DFT results

At the r2SCAN ΔSCF level, a W atom (bonded to 1 O at 2.09 Å, 6 W at 2.50 to 3.14 Å and 1 La at 3.41 Å; bonded to the added La; in the electrode's outer plane that the polarization points towards) at La on Hf's site (2.4 Å into the orthorhombic Hf0.5Zr0.5O2 from the electrode's outer plane that the polarization points towards) in a stack of orthorhombic Hf0.5Zr0.5O2 capacitor with W(001) electrodes (remark: atoms' shifts narrowly missed their lab check; one small model of the interface) shows a ΔEB(W 4f) relative to the same atom in the defect-free system of -0.16 eV.

According to r2SCAN+rVV10 on r2SCAN geometries, an extra Al atom in amorphous HfAl2O5 (Fermi level at mid-gap) (remark: not checked against measurements; a learned potential made the glass) has a lowest-energy charge state of 3 e.

At the DFT-r2SCAN level, a ruthenium interstitial in rhombohedral BaTiO3 shows a distance between Ru and its nearest neighbor O in the +6 charge state of 1.74 Å, a distance between Ru and its nearest neighbor O in the +5 charge state of 1.78 Å, a distance between Ru and its nearest neighbor O in the +3 charge state of 1.94 Å, a distance between Ru and its nearest neighbor O in the +2 charge state of 2.03 Å, a distance between Ru and its nearest neighbor O in the +1 charge state of 2.07 Å and a distance between Ru and its nearest neighbor O in the 0 charge state of 2.07 Å.

According to rev-vdW-DF2, SiH2Cl2* → SiH2Cl* + Cl* on Co/Si-terminated CoSi(100) with 1.3 iPr-amd per nm² (1.56 nm² cell, iPr-amd: N,N'-diisopropylacetamidinate) (remark: the barrier may be too high, as the path starts above the reactants' lowest state) has a Si-Cl bond length in the transition state (breaking bond) of 2.58 Å, an imaginary frequency of the transition state (magnitude, rigid slab) of 67 cm⁻¹, a net QTAIM charge on the adsorbate in the transition state of -0.52 e and a change in forward activation energy on including zero-point energy of -0.02 eV.